Calculated properties

Calculations on TlPaVO5 (space group C2/c) with r²SCAN yield an atomic volume of 17.1 Å³/atom. With r²SCAN+rVV10, we obtain for NiIrTe4 (space group P2/m) a 450 nm reflectance of 49 %, a 550 nm reflectance of 55 %, a 633 nm reflectance of 59 % and a 650 nm reflectance of 59 %. Calculations on Ag2ZnAl (space group Pmm2) with r²SCAN yield an ε_1 at 633 nm of -20 and an imaginary part of the dielectric constant at a wavelength of 633 nm of 18. Calculations on C8H8O3S (space group P2_1/c) with r²SCAN+rVV10 shifted to the HSE06 gap yield an absorption threshold for vertical transitions at α = 1 μm⁻¹ of 4.17 eV, a calculated absorption threshold measured from the band-gap energy of 0.05 eV, an absorption threshold for vertical transitions at α = 10 μm⁻¹ of 4.51 eV, an α at 589 nm (direct transitions only) of 0.00 per μm and an ideal solar cell efficiency η (thickness L = 0.5 μm, direct absorption) of 0.0 %. Calculations on RbHg2 (space group Imma) with r²SCAN yield a N_5d(E_F) of Hg in states/(eV·Hg atom) of 0.005. Calculations on Ba2IrPdN (space group P4/mmm) with r²SCAN+rVV10 yield an elastic constant C11 of 108 GPa, an elastic constant C12 of 33.3 GPa, an elastic constant C13 of 26.1 GPa, an elastic constant C33 of 351 GPa, an elastic constant C44 of 14.8 GPa and an elastic constant C66 of 21.4 GPa. Calculations on Sm2ThS5 (space group Pnma) with r²SCAN yield a Sm 5d electron count per atom (filled states) of 1.8, a Th 6d electron count per atom (filled states) of 2.3, a Th 5f electron count per atom (filled states) of 0.7, an occupied Th 5f band centre relative to the VBM of -1.51 eV, a S 3p electron count per atom (filled states) of 4.6 and an occupied S 3p band centre relative to the VBM of -2.08 eV. Calculations on Ba2HgS3 (space group Pnma) with r²SCAN+rVV10 yield a DOS effective mass m_d* of the conduction band of 0.34 m_e, an effective density of states in the conduction band at 300 K of 5e+18 cm⁻³, a ΔE to next CB of 0.19 eV, a m_h* of 1.9 m_e, a hole DOS mass m_dh of 2.1 m_e and a valence-band effective DOS at 300 K of 7.7e+19 cm⁻³.